Formula	Space group	Case	Theory	Remark	Electron affinity (EA) [eV]
InAl₃AsSb₃(010)	No. 8	slab thickness = 8.7 Å	LDA	-	4.18
tin disulfide (SnS₂)	-	freestanding sheet	HSE06@PBE	-	4.91
lithium zirconate (Li₂ZrO₃)	No. 65	(100)-oriented surface, slab thickness = 6.3 Å	LDA	-	2.99
ordered Cd₀.₂Zn₀.₈S(100)	No. 44	slab thickness = 7.7 Å	HSE06	-	3.41
ordered Ba₀.₅Ca₀.₅S(112̄0)	No. 194	slab thickness = 10.4 Å	HISS	-	1.41
LiAuS₂(100)	No. 12	slab thickness = 16.8 Å	BLYP	-	5.22
SrAuBi(110)	No. 216	slab thickness = 7.5 Å	HSE06	-	3.32
Ge₂Si₂C(010)	No. 8	slab thickness = 3.6 Å	r2SCAN+rVV10	-	4.22
Na₂Cu₂ZrS₄(001)	No. 12	slab thickness = 19.5 Å	HSE06	-	2.28
Bi₂Se₂Te	No. 160	freestanding sheet, 1L	HISS	doubtful	4.42
BeHg₄Te₅(010)	No. 8	slab thickness = 8.9 Å	GGA-PBEsol	-	4.12
MgSiPAs(010)	No. 9	slab thickness = 16.5 Å	HISS	-	4.11